| Crystal | System | Functional | Remark | Mean length of the stretching bonds [Å] |
|---|---|---|---|---|
| OH-terminated amorphous SiO₂ (4.1 OH nm⁻²) | band of the antisymmetric Si-O stretch of O bonded to two Si (one mode per cell) at the reacting site after the step O-H* + SiMe3(NEt2) → O-SiMe2(NEt2)* + CH4, 1.5 nm² cell | rev-vdW-DF2 | one small patch, and a learned potential made the glass; the product may have lower forms | 1.628 |